With DFT (r2SCAN), we obtain for an O atom (bonded to 2 In and 2 Zn; 3.78 Å from the defect) at an O vacancy holding one H (charge -1; as H on metal; the missing O was bonded to 2 In, 1 Ga and 1 Zn; nearest metals Zn at 2.1 Å, Ga at 2.2 Å, In at 2.6 Å, Ga at 3.2 Å and In at 3.2 Å) in low-density a-InGaZnO4 model with ρ = 4.75 g·cm⁻³ (remark: not checked against measurements; a learned potential made the glass; it may ionize in a larger cell; metals trap two of the electrons, and in HSE06 such forms are almost never as stable as charge +1; includes a lasting rearrangement of the glass; without the cell's charged background, about 0.2 eV higher per unit of positive charge; with the core hole its sign may differ) an initial-state O 1s binding-energy shift (relative to its element's mean in the defect-free film) of -0.09 eV and an initial-state O 1s binding-energy shift (relative to the same atom without the defect) of 0.11 eV.